PbSi4C5 (Cm) by rev-vdW-DF2 -> computed bandgap energy 0.87 eV
CSe2V6 (C2/m, No. 12) by GGA-PBEsol -> computed bandgap energy 0.00 eV
hafnon (HfO4Si) by HSE -> computed bandgap energy 7.24 eV; vs experimental value: HfO4Si (amorphous): band gap 6.0 eV
C4MoTi2Zr2 (Cm, No. 8), -3% biaxial strain parallel to (001) by GGA-PBEsol -> computed bandgap energy 0.00 eV
ordered PbS0.25Se0.5Te0.25 (F222, No. 22) by MN12-SX -> computed bandgap energy 0.89 eV
3R-NbS2, +3% strain along [11-20], no Poisson relaxation by DFT-LDA -> computed bandgap energy 0.00 eV; vs experimental value: unstrained NbS2 (2H, P63/mmc): band gap 0 eV (a metal, no gap)
ordered Al2Sn0.5Si0.5Te (I-4, No. 82), ε_biax = +2% in the (001) plane, all other strains zero by GGA-PBEsol -> computed bandgap energy 0.92 eV
C11b AlCr2 by WC -> computed bandgap energy 0.00 eV
C3Ta2VW (R3m, No. 160) by r²SCAN -> computed bandgap energy 0.00 eV
CrNb8 (I4/mmm, No. 139) by HSE12s -> computed bandgap energy 0.00 eV
PtLi7 (Fm-3m), +1% biaxial strain in the (001) plane by LDA (VWN) -> computed bandgap energy 0.00 eV
MnNiPd6S8 (P2/m, No. 10), under uniaxial strain of -0.5% in the [100] direction by r²SCAN -> computed bandgap energy 0.00 eV
Hf3Y4 (I4/mmm, No. 139), +3% biaxial strain parallel to (001) by r2SCAN+SOC -> computed bandgap energy 0.00 eV
FeTaTe2 (P3m1, No. 156), 120° spin spiral by rVV10 -> computed bandgap energy 0.00 eV
Y6ScInN8 (P2/m), -1.5% biaxial strain in the (100) plane, other dimensions held by vdW-DF-cx -> computed bandgap energy 0.38 eV
Ge6NbV2 (C222, No. 21), -1.5% biaxial strain parallel to (010) by r²SCAN -> computed bandgap energy 0.00 eV